| crystal | space group | system | theory | result |
|---|---|---|---|---|
| NdP<sub>5</sub> (010) | P2<sub>1</sub>/m, monoclinic | P-terminated, with P, P and P beneath and, on the other side, NdP-terminated, with P beneath | r2SCAN meta-GGA | average surface energy of the two slab faces 0.91 J/m2; bulk CBM minus lowest unoccupied surface-state energy 0.12 eV; mean tensile surface stress averaged over in-plane directions 1.3 N/m |
| YSbI6 | C2 | - | r2SCAN+rVV10 | E<sub>f</sub> -0.99 eV per atom |
| Pd3B | Pnma | (010) surface, ending in Pd over PdB | r2SCAN meta-GGA | WF 4.30 eV |
| Na<sub>3</sub>AsS<sub>3</sub> | P2<sub>1</sub>3, cubic | As on the S site (AsS) | r2SCAN with HSE06 band edges | unpaired-electron count n<sub>unp</sub> at a net charge of +3 0.00; unpaired-electron count n<sub>unp</sub> at a net charge of +2 1; unpaired-electron count n<sub>unp</sub> at a net charge of +1 0.00; unpaired-electron count n<sub>unp</sub> at a net charge of 0 1; unpaired-electron count n<sub>unp</sub> at a net charge of -1 0.00 |